First-principles data

We ran transition-state theory on RPBE with r²SCAN+rVV10's prefactor on a single Mn adatom on Cu(110) under 3% of biaxial compression (remark: not checked against measurements; the prefactor is assumed, and may be tenfold off; only a scale, as the barrier is under 3 kT) and found that its rate per path of exchange with a surface atom (250 °C) is 2.2e+11 s⁻¹ and its rate per path of exchange with a surface atom (400 °C) is 3.6e+11 s⁻¹.
When a single Ga atom adsorbed on Pt(100) is calculated with transition-state theory on r²SCAN+rVV10 (remark: this method missed its lab check on barriers; the prefactor is assumed, and may be tenfold off), the rate per path of exchange with a surface atom (25 °C) is 330 s⁻¹, the rate per path of exchange with a surface atom (100 °C) is 39000 s⁻¹, the rate per path of exchange with a surface atom (250 °C) is 8.7e+06 s⁻¹ and the rate per path of exchange with a surface atom (400 °C) is 1.8e+08 s⁻¹.
We ran transition-state theory on RPBE with r²SCAN+rVV10's prefactor on a single In atom adsorbed on Al(110) (remark: the same calculation in r2SCAN+rVV10 missed its lab check on barriers; the prefactor is assumed, and may be tenfold off) and found that its rate per path of exchange with a surface atom (25 °C) is 1200 s⁻¹, its rate per path of exchange with a surface atom (100 °C) is 85000 s⁻¹, its rate per path of exchange with a surface atom (250 °C) is 1.1e+07 s⁻¹ and its rate per path of exchange with a surface atom (400 °C) is 1.6e+08 s⁻¹.